dinickel silicide (Ni2Si) (Pnma, No. 62), interstitial magnesium atom / RPBE on r2SCAN geometries (remark: not checked against measurements; the whole cell distorts, so it may depend on the cell's size; it pushes an atom of Ni off its site) / solution energy of Mg relative to bulk Mg: 3.42 eV
Ta4N5 (I4/m, No. 87), zirconium replacing tantalum, element-rich limits at μi = μi(pure element) or where a vacancy formation energy reaches zero, other compounds neglected / optB86b-vdW on r2SCAN geometries (remark: not checked against measurements) / solution energy of Zr under Ta-rich conditions, relative to bulk Zr: -1.19 eV / solution energy of Zr under N-rich conditions, relative to bulk Zr: -3.74 eV
titanium monosilicide (TiSi) (Pnma, No. 62), V_Si–S complex, S neighbouring 7 Ti and 2 Si, vacancy creation included, S from H2S precursor giving off H2, Si removed to its elemental phase / RPBE on rescaled r2SCAN geometries (remark: not checked against measurements) / solution energy without ZPE correction: 0.86 eV / solution energy including r2SCAN zero-point energy: 0.78 eV
HfAl2O5 in the amorphous state, one triplet O2 molecule, energetically preferred site in one glass model, centered 0.75 Å from the nearest atom of the unperturbed network, closest approach O–Al at 2.02 Å / r2SCAN+rVV10 (remark: not checked against measurements; a learned potential made the glass; bonds of the glass change; the search can miss sites where the gas takes an electron or reacts; the gas is partly an ion, which semilocal DFT favours; some of the gas's spin passes to the glass) / insertion energy (from the gas phase, negative when bound): 0.18 eV / change in zero-point energy on dissolution: 0.07 eV
amorphous SiO_x network with stoichiometry x = 1.75 (represented by Si40O70), one HF molecule, energetically preferred site in one glass model, centered 2.53 Å from the nearest atom of the unperturbed network, closest approach H–O at 1.64 Å / rev-vdW-DF2 on r2SCAN+rVV10 geometries (remark: not checked against measurements; the glass is a bond-switching model) / insertion energy (from the gas phase, negative when bound): -0.46 eV
interstitially incorporated Ge in amorphous Si4O5N2, in charge state +1, EF = (E_VBM + E_CBM)/2, averaged over the most favourable site per cell / PBEsol on r2SCAN geometries (remark: not checked against measurements; a learned potential made the glass; charge or spin leaves the guest in some cells) / solution energy relative to bulk Ge: 2.03 eV / solution energy relative to a free Ge atom: -2.12 eV
titanium disilicide (TiSi2) (Cmcm, No. 63), osmium replacing titanium / r²SCAN (remark: not checked against measurements) / dissolution energy of Os with elemental bulk Os and Ti as reference states: 2.83 eV
ditungsten nitride (W2N) (I4_1/amd, No. 141), cobalt replacing nitrogen / optB86b-vdW on r2SCAN geometries (remark: not checked against measurements; the host's order may not be its lowest) / heat of solution of cobalt (references: bulk Co, N2): 4.00 eV
vanadium nitride (VN) (P-6m2, No. 187), tin replacing vanadium, element-rich limits at μi = μi(pure element) or where a vacancy formation energy reaches zero, other compounds neglected / PBEsol on r2SCAN geometries (remark: not checked against measurements) / solution energy of Sn under V-rich conditions, relative to bulk Sn: 6.76 eV / solution energy of Sn under N-rich conditions, relative to bulk Sn: 4.00 eV
an extra Ni atom in amorphous TiO2, charge +2, Fermi level at mid-gap, mean over cells' lowest sites / r2SCAN+rVV10 on r2SCAN geometries (remark: not checked against measurements; a learned potential made the glass) / solution energy relative to bulk Ni: -1.80 eV / solution energy relative to a free Ni atom: -6.65 eV
an extra Ag atom in amorphous Ga2O3, charge +2, Fermi level at mid-gap, mean over cells' lowest sites / PBEsol on r2SCAN geometries (remark: not checked against measurements; a learned potential made the glass) / solution energy relative to bulk Ag: 0.89 eV / solution energy relative to a free Ag atom: -2.20 eV
interstitially incorporated La in amorphous Ir45Ta55, relaxed from the largest voids, site-averaged / RPBE on r2SCAN geometries (remark: not checked against measurements; a learned potential made the glass) / solution energy relative to bulk La: 1.87 eV